When Al on Si's site next to interstitial F in alpha-quartz SiO2 (P3221) (charge +1, spin 1/2, about C1 symmetry, nucleus: O with 1 Si at 1.66 Å and 1 Al at 1.74 Å, with the most spin) is calculated with HSE06 hybrid DFT (remark: a lower, rearranged state exists; HSE06, which gave the structure, may spread the hole too far; the sign means little, as η is near 1), the oxygen-17 quadrupole coupling constant (QCC) is -8.26 MHz and the electric field gradient asymmetry parameter is 0.95.
We ran r²SCAN on HSE06 geometries on a vacancy of O in monoclinic HfO2 (P21/c) (charge +1, spin 1/2, on the O site with 3 Hf at a mean 2.08 Å, about C1 symmetry, nucleus: O with 4 Hf at 2.11 to 2.31 Å, 4.41 Å from the atom with the most spin) and found that its oxygen-17 quadrupole coupling constant (QCC) is -0.85 MHz and its Voronoi spin population of the atom is 0.066 electrons.
We ran r²SCAN on HSE06 geometries on Zr on Al's site in α-Al2O3 (R-3c) (charge -1, spin 1, about C3 symmetry, nucleus: O with 4 Al at 1.84 to 2.00 Å, 3.2 Å from the atom with the most spin, mean of 3 alike) and found that its oxygen-17 quadrupole coupling constant (QCC) is 2.11 MHz and its Voronoi spin population of the atom is 0.022 electrons.